First-principles data

According to PBE0-D3(BJ) on r2SCAN+rVV10 geometries, the reaction Si-O + H2 → Si-H + H-O of one molecule with one Si-O bond in densified amorphous SiO2 (mean over 3 typical bonds) (remark: barely checked against measurements; the glass is a bond-switching model; probably about 0.2 eV too low, to judge by coupled cluster on molecules; at some sites a higher saddle may lie on the way) has a barrier height ΔE‡ relative to the infinitely separated molecule and glass of 2.68 eV and an energy barrier relative to the most stable pre-reaction complex at the bond of 2.54 eV.